Calculated properties

Within transition-state theory on optB88-vdW//r²SCAN+rVV10 (no better than guessing on published processes), the initial uptake of (cyclopentadienyl)tris(dimethylamido)hafnium with no inhibitor on adsorbate-free C54-TiSi2(001) with respect to amorphous SiO2 with 4.1 surface OH groups/nm² (p_precursor = 10 Pa) (remark: r2SCAN+rVV10 missed its lab check on sticking probabilities; first steps on ideal surfaces, not a film's selectivity; one patch of a glass that a learned potential made; the limits are for a further step that takes 1 s or no time; the slab has a lower form; this approach missed its lab check on selectivity; uptake on TiSi2(001) may be too high) is found to have a lower limit of log10 of the uptake rate on TiSi2(001) over that on SiO2 (350 °C) of -3.2 and a upper limit of log10 of the uptake rate on TiSi2(001) over that on SiO2 (350 °C) of 0.0.